First-principles data

Q: What does HISS give for the (001) face of orthorhombic magnesium orthogermanate (Mg2GeO4) [Fddd, orthorhombic] (film 10.8 angstroms in thickness)?
A: The E_vac − E_VBM is 8.48 eV.

Task: estimate the PBEsol result for a (010) film of Cs2HOCl (slab thickness of about 9 Å, surface indexed in the ordered cell).
Answer: lattice parameter a 6.859 angstrom, b lattice parameter 9.048 angstrom and vertical distance between the top and bottom atoms 9.004 angstrom